Calculated properties

According to r²SCAN+rVV10, a (110)-oriented rock-salt MgO/ZnO superlattice ((m, n) = (1, 1) cation layers, stress σ = 0, space group P4/mmm) (remark: not checked against measurements) has a proportion of the valence band edge derived from oxygen states of 0.68, a proportion of the valence band edge derived from zinc states of 0.32, a normalised weight w_Zn at the conduction band edge of 0.60, a normalised weight w_O at the conduction band edge of 0.35 and a normalised weight w_Mg at the conduction band edge of 0.05.